First-principles data

[r2SCAN] AgF₅Ru (space group C2/c): E_hull = 0.0 meV atom⁻¹, cohesive energy = 3.72 eV per atom, mass per unit volume = 4.49 g cm⁻³
[r2SCAN+rVV10] K2NaNbSe4 (space group I-42m): conduction-band effective mass parallel to the ab plane = 0.97 m0, electron effective mass along the c axis = 1.1 m0
[r2SCAN+rVV10] CuGd₂KSe₄ (space group Cmcm): mean atomic volume = 25.7 A^3/atom
[r2SCAN+rVV10] Cl₅LiScTl (space group C2/c): principal EFG component Vzz at the Sc site = 1.47 ×10²¹ V/m², η of the EFG at Sc = 0.34, magnitude of CQ(Sc) = 7.80 MHz, position of the highest-frequency peak in the scandium NQR spectrum = 1.65 MHz
[r2SCAN+U] NpO₃ (neptunium(VI) oxide) (space group I4/mcm): 6d orbital population per Np atom (occupied states) = 1.5, band center ε_6d − E_VBM of occupied Np states = -3.13 eV, 5f orbital population per Np atom (occupied states) = 3.6, band center ε_5f − E_VBM of occupied Np states = -1.38 eV, 2p orbital population per O atom (occupied states) = 4.4, band center ε_2p − E_VBM of occupied O states = -2.23 eV
[r2SCAN shifted to the HSE06 gap] AcAgF₈K₂ (space group P1̄): refractive index n (λ → ∞) = 1.57, high-frequency dielectric constant ε∞ = 2.47, refractive index n (λ = 589 nm) = 1.61, long-wavelength birefringence = 0.210, double refraction for 589 nm light = 0.253, V-number = 16
[r2SCAN+U] CuGe₄Ni₂O₁₂ (space group P1̄): average Bader volume per Cu atom = 10.0 Å³, average Bader volume per Ni atom = 8.0 Å³, average Bader volume per Ge atom = 7.7 Å³, average Bader volume per O atom = 13.1 Å³
[r2SCAN+rVV10] VOF₃ (vanadyl trifluoride) (space group Cm): electron m* at 11° relative to the a axis = 17 m0, electron effective mass me* along the b direction = 45 m0